DFT results

formula; space group; case; functional; remark; result
Cs2MnCl6; Fm-3m; (110) surface, 14.3 Å film; vdW-DF2; -; largest atomic spin magnetic moment 2.781 Bohr magnetons
InGa2Te2Se; Cm, monoclinic; -; PBEsol+D3; doubtful: it includes the strain energy of another functional's geometry; formation enthalpy -0.35 eV per atom
CaWO4; I4_1/amd, tetragonal; Nb substituting for W (Nb_W), 1 in 6; DFT-r2SCAN; -; "net spin magnetisation per cell 1 Bohr magnetons; largest atomic spin magnetic moment 0.220 Bohr magnetons"
CuBiSF2; Cmcm; -; DFT-HSE06; -; calculated min. direct gap 3.354 eV
Cd5ZnTe6; P31m, trigonal; (10-10) slab, 20.4 Å film; DFT-HSE06; -; calculated electronic band gap 1.96 eV
In8PAs3Sb4; Pmm2, orthorhombic; Cd substituting for In (Cd_In) (site 5 of 8), 6.25% Cd; optPBE-vdW; -; calculated energy gap between occupied and unoccupied states 0.000 eV
Rb2IrF6; Fm-3m, cubic; -; DFT-PBEsol; doubtful: the average over energy may be far from the value at the Fermi level itself, and can even change the other way; "average DOS within approximately ±0.4 eV of the Fermi level 0.557 states/eV per atom; spin polarization ratio near the Fermi energy -65.87 %"
MoMn2B4; Immm; (100) surface, 7.5 Å film; PBEsol+DMFT; -; "highest long-lived on-site d-electron moment in the paramagnetic (PM) phase 2.821 Bohr magnetons; max. d-shell μ_inst 3.139 Bohr magnetons"
ordered Ga0.4Al0.6As; Cm, monoclinic; -; DFT-PBEsol; -; atomic volume 22.8 A^3/atom
MgVN2; R-3m, rhombohedral; (11-20) slab, 5.8 Å film; DFT-PBEsol; -; magnetic moment per atom 0.00 Bohr magnetons per atom
LaCoPoO6; P312; (11-20) surface, 10.4 Å film; DFT-PBEsol; -; "nearest-neighbor distance averaged over all atoms 1.912 angstrom; z_max − z_min of the slab's atomic positions 9.489 angstrom; shortest interatomic contact 1.669 angstrom"
SrPb2Te3; P-3m1, trigonal; (11-20) slab, 4.6 Å film; DFT-r2SCAN; -; EA 2.67 eV
ZnIn3AsTe4; P1, triclinic; Ga substituting for Zn (Ga_Zn), 1 in 4; DFT-HSE06; doubtful: it includes the strain energy of another functional's geometry; substitution energy E_sub 0.97 eV
B4P2AsSb; P-4m2, tetragonal; S substituting for As (S_As), 1 in 8; TM; doubtful: it includes the strain energy of another functional's geometry; substitution energy E_sub 0.96 eV
SrAg2TeS; Cmcm, orthorhombic; -; PET-MAD-S 1.6+D3(BJ) (machine-learned potential); -; θ_D from the mean sound velocity 178.2 K
SnPbTi2O6; I4mm; -; MACE-MPA-0 (machine-learned potential); -; atomic volume 14.5 A^3/atom
chalcopyrite CuBSe2; -; Bi substituting for Cu (Bi_Cu), 1 in 10; DFT-HSE06; doubtful: it includes the strain energy of another functional's geometry; substitution energy E_sub 4.47 eV
Ti2VCN2; I4/mmm, tetragonal; Ni substituting for vanadium (Ni_V), 1 in 5; BLYP; doubtful: it includes the strain energy of another functional's geometry; substitution energy E_sub 3.03 eV
Ba6CaMg; I4/mmm, tetragonal; (100) slab, 12.7 Å film; DFT-HSE06; -; WF 2.46 eV
Pt2NiCuAl2; R3m; neutral Al vacancy (site 1 of 2), 24-atom cell; DFT-HSE06; -; average DOS within approximately ±0.4 eV of the Fermi level 0.324 states/eV per atom
Ta2Ru5Al3; P-1; Hg substituting for Al (site 1 of 2), 1 in 9; PET-MAD-S 1.6 (machine-learned potential); -; substitution energy E_sub 3.23 eV
Ti3Mo3Al2; R32, rhombohedral; W substituting for Mo (W_Mo), 1 in 12; DFT-PBEsol; -; average DOS within approximately ±0.4 eV of the Fermi level 1.087 states/eV per atom
CdSe; Fm-3m, cubic; Sr substituting for Cd (Sr_Cd), 1 in 16; DFT-PBEsol; -; average DOS within approximately ±0.4 eV of the Fermi level 0.337 states/eV per atom
BaY3Ru; Pmma, orthorhombic; (001) slab, 6.6 Å film; DFT-r2SCAN; -; "nearest-neighbor distance averaged over all atoms 2.950 angstrom; z_max − z_min of the slab's atomic positions 5.306 angstrom; shortest interatomic contact 2.651 angstrom"
VRh8; -; (100) film, about 8 Å thick ({110} on the underlying cubic axes), with Ir for the outermost Rh; DFT-r2SCAN; -; average DOS within approximately ±0.2 eV of the Fermi level 1.094 states/eV per atom
Fe5PtPd3Ni; P4mm, tetragonal; -; DFT-HSE06; -; magnetic moment per atom 1.84 Bohr magnetons per atom
La8SiSb5; I-4, tetragonal; neutral antisite Si on the Sb sublattice (Si_Sb) (site 1 of 2), 28-atom cell; r²SCAN+SOC; doubtful: the average over energy may be far from the value at the Fermi level itself, and can even change the other way; average DOS within approximately ±0.4 eV of the Fermi level 0.858 states/eV per atom
La2Sr2Zn; Fmmm; -; DFT-r2SCAN; -; average DOS within approximately ±0.4 eV of the Fermi level 1.196 states/eV per atom
HfNb5Mn4Ru2; Imm2, orthorhombic; middle pair; HSEsol; -; average DOS within approximately ±0.4 eV of the Fermi level 0.274 states/eV per atom
Ca2PtAu; Amm2, orthorhombic; (010) slab, 7.8 Å film; HSE12s; -; calculated electronic band gap 0.00 eV
IrCo2Pt; R-3m, rhombohedral; -; SOGGA; -; "average DOS within approximately ±0.2 eV of the Fermi level 1.434 states/eV per atom; ⟨v_F⟩ 3.014 10⁵ m/s; spin polarization ratio near the Fermi energy -21.81 %; largest atomic spin magnetic moment 1.796 Bohr magnetons"
Ti2TaNi2Al5; P4/mbm, tetragonal; (100) slab, 12.9 Å film; DFT-HSE06; -; WF 4.05 eV